Computed values

Within PBEsol, MgMnIn4Se3S5 in Cm is found to have a density of 4.814 g/cm³, a mean distance to the nearest neighbour of 2.533 Å, a lattice constant a of 13.28 Å, a lattice constant b of 7.717 Å, a lattice constant c of 7.679 Å and a β of the conventional cell of 124.9 °. Within HSE06, orthorhombic As1 Ga3 In2 Sb4 in Imm2 (remark: doubtful: it includes the strain energy of another functional's geometry) is found to have an energy of formation of -0.25 eV per atom. Within r2SCAN, a (100)-oriented tetragonal Mg1 O6 Rh1 Sr2 surface in I4/m (11.0 Å film) (remark: not the ground state) is found to have a calculated band gap of 0.00 eV. tetragonal Ga2 Mg4 N1 in I41/amd was studied in PBEsol (remark: without LO-TO splitting), where its top optical phonon equals 532 cm⁻¹. Within r2SCAN, a neutral Ga vacancy in PtGaGe in F-43m (24-atom cell, from the pure elements) (remark: doubtful) is found to have a defect formation energy of 1.58 eV. A carbon-on-nitrogen substitution (CN) (site 2 of 2) in tetragonal N3 Ti4 in I4/mmm (16.7% C) was studied in HSEsol, where its density of states within about 0.4 eV of the Fermi level equals 0.417 states/eV per atom. A copper-on-silver substitution (CuAg) in cubic Ag1 Mg1 Y2 in Fm-3m (1 in 8) was studied in r2SCAN, where its lattice constant a equals 7.408 Å, its mean distance from the doped site to its 8 nearest neighbours equals 3.145 Å and its change in volume per atom equals -0.780 %. a (100)-oriented orthorhombic Cd2 S2 Te1 Zn1 surface in Imm2 (6.2 Å film) was studied in HSE06 (remark: doubtful: the cells may differ in a second way, such as a distortion that only some of them made, so their differences needn't come from the stated change), where its surface energy equals 0.32 J/m².